Computed values

When an In atom (bonded to 6 O; 2.72 Å from the defect) at an O vacancy holding two H (charge +2; as one H on metal and a hydroxyl; the missing O was bonded to 1 In and 2 Ga; nearest metals In at 1.8 Å, Ga at 1.8 Å, Ga at 2.7 Å, Ga at 2.9 Å and Ga at 3.5 Å) in a-InGaO (In:Ga = 3:1) is calculated with LAK on r2SCAN geometries (remark: such values missed their lab check, which had only other elements; a learned potential made the glass), the quadrupole coupling C_Q of ¹¹⁵In is 197 MHz.